monoclinic ordered Ba1.5Sr0.5Pd2Ag [C2] by vdW-DF-cx (remark: doubtful: it includes the strain energy of another functional's geometry) → E_form -0.48 eV per atom
rhombohedral WCu5 [R32] by LDA → E_form 0.35 eV per atom
monoclinic AlNbO4 [P2/c] by r²SCAN+D3(BJ)-ATM → E_form -3.10 eV per atom
orthorhombic BaSrZnAs2 [Cmc21] by HSE06 → E_form -1.12 eV per atom
monoclinic ordered Al0.25In0.5Ga0.25Te0.5Se0.25S0.25 [Cm] by r²SCAN+D3(BJ) → E_form -0.57 eV per atom
ScNi4Pb [Cmmm] by BEEF-vdW → E_form -0.10 eV per atom
cubic NaCaAs [F-43m] by RPA@r²SCAN → E_form -1.00 eV per atom
tetragonal Hf2RhCu [P4/mmm] by r²SCAN+SOC → E_form -0.50 eV per atom
tetragonal ordered IrNiGe0.5Si0.5 [P4mm] by r2SCAN → E_form -0.31 eV per atom
orthorhombic SrS2 [Immm] by RPA@r²SCAN → E_form -1.69 eV per atom
cubic Ba2AuCu [Fm-3m] by SevenNet-l3i5 (machine-learned potential) → E_form -0.34 eV per atom
MgMnCo2 [P4/mmm] by r2SCAN → E_form 0.12 eV per atom
tetragonal CaCuNiGa2 [I-4m2] by SevenNet-l3i5 (machine-learned potential) → E_form -0.37 eV per atom
rhombohedral Pb3Sn2Se4Te [R3m] by vdW-DF3-opt2 (remark: doubtful: it includes the strain energy of another functional's geometry) → E_form -0.49 eV per atom
orthorhombic VRuIrPt [Pmmm] by RPA@PBEsol (remark: doubtful: it includes the strain energy of another functional's geometry) → E_form -0.43 eV per atom
monoclinic Sr2ZnO2Br2 [C2/m] by r2SCAN → E_form -2.45 eV per atom
monoclinic InBY4Sb6 [Cm] by r2SCAN → E_form -0.45 eV per atom
orthorhombic ordered Mg0.2Hg0.8Se0.2Te0.8 [Imm2] by PET-OMAD-S (machine-learned potential) → E_form -0.31 eV per atom
Ti4PdAu [Cmmm] by RPA@r²SCAN → E_form -0.40 eV per atom
orthorhombic Cs2P2S5O [Imm2] by HSE06 → E_form -1.05 eV per atom
monoclinic GaAl6Sb3As4 [C2/m] by AM05 (remark: doubtful: it includes the strain energy of another functional's geometry) → E_form -0.07 eV per atom
hexagonal CsAgSe [P63/mmc] by r2SCAN → E_form -0.82 eV per atom
tetragonal FrCs2TaO4 [I-42m] by HSE06 → E_form -2.21 eV per atom
PdCu2Al [P4/mmm] by MS2 (remark: doubtful: it includes the strain energy of another functional's geometry) → E_form -0.42 eV per atom